First-principles data

Mn2Ga3Se6 in C2/m was studied in r2SCAN+rVV10, where its net spin moment equals 0.00 μ_B/atom.

Mg3Hf4Co4Cu3Sb7 in R3 was studied in r2SCAN meta-GGA, where its r2SCAN electronic dielectric constant equals 20.31.

Sr2ScTaO6 in P21/c was studied in r2SCAN meta-GGA, where its calculated density equals 6.31 g cm⁻³, its ΔE vs. competing phases equals -77 meV per atom and its crystal binding energy relative to isolated atoms equals 6.75 eV/atom.

Within r2SCAN meta-GGA, LiSrCaMg2AlN4 in C2/m is found to have a volume per atom of 12.9 A^3/atom.